Calculated properties

V₁₂Ge₃Sb (Pmmm, No. 47), gap: HSE06 by PBEsol, with independent particles → thickness giving an optical density (OD) of 3 at a wavelength of 193 nm 48 nm, optical constant n of the film at a wavelength of 193 nm 1.88, imaginary refractive index k of the film at 193 nm 2.19
GaFeTa₄ (P4/mcc, No. 124), gap: HSE06 by r2SCAN, with independent particles → thickness giving an optical density (OD) of 3 at a wavelength of 193 nm 47 nm, optical constant n of the film at a wavelength of 193 nm 2.06, imaginary refractive index k of the film at 193 nm 2.24
Sn₄Ni₃U₃ (I-43d, No. 220), gap: HSE06 by r2SCAN, with independent particles → thickness giving an optical density (OD) of 3 at a wavelength of 193 nm 47 nm, optical constant n of the film at a wavelength of 193 nm 1.56, imaginary refractive index k of the film at 193 nm 2.29
ZnSc₄S₂ (Cmcm, No. 63), gap: HSE06 by PBEsol, with independent particles → thickness giving an optical density (OD) of 3 at a wavelength of 193 nm 69 nm, optical constant n of the film at a wavelength of 193 nm 1.56, imaginary refractive index k of the film at 193 nm 1.58
Y5Se7 (C2/m), gap: HSE06 by PBEsol, with independent particles → thickness giving an optical density (OD) of 3 at a wavelength of 193 nm 51 nm, optical constant n of the film at a wavelength of 193 nm 1.82, imaginary refractive index k of the film at 193 nm 2.10
tetradymite-type Hf₂PTe₂, gap: HSE06 by r2SCAN, with independent particles → thickness giving an optical density (OD) of 3 at a wavelength of 193 nm 60 nm, optical constant n of the film at a wavelength of 193 nm 2.02, imaginary refractive index k of the film at 193 nm 1.77
Ag3Au5 (Cmmm), gap: HSE06 by r2SCAN, with independent particles → thickness giving an optical density (OD) of 3 at a wavelength of 193 nm 91 nm, optical constant n of the film at a wavelength of 193 nm 1.37, imaginary refractive index k of the film at 193 nm 1.20
Al₃Ir (P6₃/mmc, No. 194), gap: HSE06 by PBEsol, with independent particles → thickness giving an optical density (OD) of 3 at a wavelength of 193 nm 35 nm, optical constant n of the film at a wavelength of 193 nm 1.84, imaginary refractive index k of the film at 193 nm 3.01
Ba3CaPd (Cm), gap: HSE06 by r2SCAN, with independent particles → thickness giving an optical density (OD) of 3 at a wavelength of 193 nm 122 nm, optical constant n of the film at a wavelength of 193 nm 0.68, imaginary refractive index k of the film at 193 nm 0.93
6H-MnSrO₃ (P6₃/mmc, No. 194), gap: HSE06 by r2SCAN with the gap of HSE06, with independent particles → thickness giving an optical density (OD) of 3 at a wavelength of 193 nm 107 nm, optical constant n of the film at a wavelength of 193 nm 1.68, imaginary refractive index k of the film at 193 nm 1.00
AlV3O9 (C2/c), gap: HSE06 by r2SCAN+rVV10 with the gap of HSE06, with independent particles → thickness giving an optical density (OD) of 3 at a wavelength of 193 nm 92 nm, optical constant n of the film at a wavelength of 193 nm 1.81, imaginary refractive index k of the film at 193 nm 1.16
PrCoSb2 (P4/nmm), gap: HSE06 by r2SCAN, with independent particles → thickness giving an optical density (OD) of 3 at a wavelength of 193 nm 48 nm, optical constant n of the film at a wavelength of 193 nm 1.53, imaginary refractive index k of the film at 193 nm 2.28